With r2SCAN meta-GGA, we obtain for a rhombohedral BiInS2(10-14) slab (No. 166) a surface energy of 0.22 J/m².
With r2SCAN meta-GGA, we obtain for a monoclinic KCu3Sb2(101) slab (No. 12) a surface energy of 0.47 J/m².